crystal	symmetry	case	functional	remark	result
HfWN2	P-6m2	-	vdW-DF-C09	-	electronic density of states near the Fermi level (within about 0.4 eV) 0.285 states/eV per atom
cubic PdSe2	-	-	DFT-r2SCAN	-	electronic density of states near the Fermi level (within about 0.4 eV) 0.568 states/eV per atom
ScInAl2N4	P2/m	neutral In_Al defect (site 1 of 2), supercell size: 32 atoms	DFT-PBEsol	-	avg. 1NN radial relaxation around the defect (+ outward, − inward) 0.121 Å; maximum host-atom displacement Δr_max 0.122 Å
CsCNS	Pnma	(100) surface, 7.9 Å film	DFT-r2SCAN	-	IP 5.68 eV
SnS2	-	neutral V_S defect in a sheet, 36-site supercell, μ_Sn at the Sn-rich limit	DFT-PBEsol	-	formation energy 1.13 eV
CdNiSe2	R3m	-	DFT-PBE	-	electronic density of states near the Fermi level (within about 0.2 eV) 0.822 states/eV per atom; average v_F 3.115 10⁵ m/s; spin polarization around the Fermi energy -30.82 %; largest on-site spin moment 0.676 μ_B
InAlPAs	R3m	neutral As_In defect, 28-atom supercell, referenced to the pure elements	DFT-PBE	doubtful: it includes the strain energy of another functional's geometry	formation energy 1.64 eV
MoWSi4	Cmmm	-	DFT (LDA)	doubtful: it includes the strain energy of another functional's geometry	mixing enthalpy with respect to I4/mmm WSi2 and I4/mmm MoSi2 -1.463 meV per atom
VMnSi4	C2/m	(100) surface plane, film thickness 3.8 Å	DFT-PBEsol	-	magnetic moment per atom 0.32 μB/atom
CoCuAl2	P4/mmm	(110) surface plane, film thickness 10.1 Å	DFT-PBEsol	-	work function φ 4.80 eV
orthorhombic NiGe	Pnma	(100) surface plane, film thickness 8.0 Å	DFT-r2SCAN	-	electronic density of states near the Fermi level (within about 0.2 eV) 0.549 states/eV per atom
cubic WC	-	-	DFT-PBEsol	-	electronic density of states near the Fermi level (within about 0.4 eV) 0.510 states/eV per atom
TiVGeSi3	C2	-	DFT-PBEsol	-	volume 13.5 Å³/atom
TiVSi4	Amm2	-	PW91	-	computed band-gap energy 0.00 eV
cubic BaSnO3	Pm-3m	K substituting for Ba, 1 in 8	SevenNet-0 (machine-learned potential)	-	substitution energy E_sub 3.77 eV
Sb3AsN4	-	2D sheet	SCAN	doubtful	IP 4.96 eV